Calculated properties

formula	case	theory	remark	net spin on the atom (in its Voronoi cell) [electrons]
diamond cubic Si	substitutional yttrium, charge 0, spin 1/2, about C1 symmetry, nucleus: Si with 3 Si at 2.30 to 2.34 Å and 1 Y at 2.70 Å, 5.12 Å from the atom with the most spin	DD-PBE0 on HSE06 geometries	sensitive to the k-mesh	0.096